{"formula": "InNaNbTe4Tl", "sg": "I222, orthorhombic", "xc": "PBEsol", "mean atomic volume [A^3/atom]": 32}
{"formula": "Au2MgSr", "sg": "P4/mmm, tetragonal", "xc": "PET-OMat-S (machine-learned potential)", "bulk modulus [GPa]": 53}
{"formula": "YSc2In3Se6", "sg": "C2/m", "xc": "HSE06", "remark": "doubtful", "effective mass of electrons [m_0]": 0.95}
{"formula": "C2CrMoTaV", "sg": "P4mm, tetragonal", "case": "uniaxial [110] strain of +2%", "xc": "HSE06", "mean atomic volume [A^3/atom]": 11}